Calculated properties

## Ag2Br6Pt (P312, no. 149)
r²SCAN+rVV10 results
ΔEf: -0.35 eV atom⁻¹
experiment: Ag2Br6Pt (phase not stated): formation enthalpy = -398 kJ/mol (single crystal, 298 K)

## AuH2Li2 (I4/mmm, no. 139)
r²SCAN results
ΔEf: -0.32 eV atom⁻¹